Computed values

HSE predicts that rhombohedral BiSc3Se6 (space group R-3) has a theoretical energy gap of 1.7 eV.
r²SCAN predicts that cubic Ti4Pt4AlGe3 (space group P-43m) has a largest atomic magnetic moment of 0.22 Bohr magnetons, a magnetization of 0.04 T and a magnitude of the spin polarization at the Fermi level of 0.00 %.
r²SCAN predicts that monoclinic GeNb9O9Br20F (space group Cm) has a ΔHf of -1.7 eV/atom.
r²SCAN predicts that rhombohedral Mg5Al6O14 (space group R3) has an atomic volume of 9 Å3/atom.